DFT results

| crystal | symmetry | system | functional | average Pt 4f7/2 binding energy in the initial-state approximation [eV] | largest initial-state Pt 4f7/2 core-level shift between any two sites [eV] |
|---|---|---|---|---|---|
| Pt4Zn3Ge5 | P-4m2 | element: Pt | r2SCAN, initial state alone | 71.44 | 0.24 |